Calculated properties

formula; symmetry; method; magnetic moment [μ_B/atom]
CsRbAu2; P-3m1; PBE; 0.00
K2CuP; Cmcm; HSEsol; 0.00
MgCrVO4; P4_122; r2SCAN+U; 0.14
LiAlRe2O8; Cmmm; r2SCAN; 0.00
Li2NiPtO4; P2/m; r2SCAN+U; 0.00
NaW2O6; P4/mmm; HSE06; 0.00
GaAl3Te6; P1; r2SCAN+rVV10; 0.00
CaBi3; Pmma; r2SCAN; 0.00